Calculated properties

monoclinic SnSSe (P2)
functional: rev-vdW-DF2
remark: doubtful: it relaxed to a cell whose proportions differ from the given one's by over 8%
incompressibility: 24 GPa

IrPb (P63/mmc)
functional: optB88-vdW
incompressibility: 131 GPa

hexagonal Zr4SnC2Sb (P-6m2)
functional: PET-OMat-S (machine-learned potential)
incompressibility: 127 GPa

orthorhombic TiPtAu7 (Imm2)
functional: SevenNet-0 (machine-learned potential)
remark: doubtful: it relaxed to a cell whose proportions differ from the given one's by over 8%
incompressibility: 144 GPa

orthorhombic Au4NiGa (Cmmm)
functional: MACE-MPA-0 (machine-learned potential)
incompressibility: 129 GPa

tetragonal VFe6Ir (P4/mmm)
functional: SevenNet-0 (machine-learned potential)
incompressibility: 192 GPa

cubic MnZn12 (Im-3)
functional: PET-OMat-S (machine-learned potential)
incompressibility: 72 GPa

orthorhombic NbCuAl (Imma)
functional: MACE-MPA-0 (machine-learned potential)
incompressibility: 136 GPa

hexagonal SrRu2O6 (P63/mcm)
functional: DFT (PBEsol)
incompressibility: 102 GPa

Pt3Cd7 (Im-3m)
functional: SevenNet-0 (machine-learned potential)
incompressibility: 71 GPa

monoclinic ordered Ba2Al0.5In0.5SnSb (Pm)
functional: PET-OMAD-S (machine-learned potential)
incompressibility: 27 GPa

monoclinic Hf2O3 (hafnium sesquioxide) (C2/m)
functional: SevenNet-0 (machine-learned potential)
incompressibility: 129 GPa

monoclinic MnPtSi2 (P21)
functional: MACE-MPA-0 (machine-learned potential)
incompressibility: 77 GPa

tetragonal Pt2RhCo4Ni (P4/mmm)
functional: MACE-MPA-0 (machine-learned potential)
incompressibility: 221 GPa

tetragonal LuPtSi (I41md)
functional: MACE-MPA-0 (machine-learned potential)
incompressibility: 117 GPa

tetragonal Nb2Co2GaP (I-42d)
functional: MACE-MPA-0 (machine-learned potential)
incompressibility: 167 GPa